Computed values

Interstitial O in Ba2ZnO3 [C2/c] was studied in the study of a defect (r2SCAN, against HSE06's band edges), where its defect formation enthalpy at mid-gap EF under the growth conditions most favourable to the defect equals 1.22 eV and its interstitial formation energy at mid-gap (elemental reference) equals 0.12 eV. Cs24Cr7MoO28 [P1] was studied in HSE06 hybrid DFT, where its volume per atom equals 24.1 Å³ per atom. beta-HfNBr [R-3m, No. 166] was studied in HSE06 hybrid DFT, where its calculated smallest direct gap equals 3.49 eV and its calculated band-gap energy (incl. SOC) equals 2.76 eV. Within r2SCAN+U, beta-CrPO4 is found to have a crystal density of 3.94 g/cc and an energy above the lowest-energy combination of other phases of -36 meV per atom.